We ran DFT (PBEsol) on intermetallic PtNi4 (I4/m) (under uniaxial strain of -3% in the [110] direction) and found that its atomic volume is 11.3 Å3/atom.
We ran PET-OMAD-S (machine-learned potential) on Cu2HgGeTeSSe2 (P1) and found that its atomic volume is 23.1 Å3/atom.
When VSnS3Te (P3m1) is calculated with rVV10 (remark: doubtful: it relaxed to a cell whose proportions differ from the given one's by over 8%), the atomic volume is 23.1 Å3/atom.
We ran SevenNet-0 (machine-learned potential) on intermetallic Ru2Cu2Zn3Cd (Fmmm) ((001)-plane biaxial strain: +1%) and found that its atomic volume is 14.3 Å3/atom.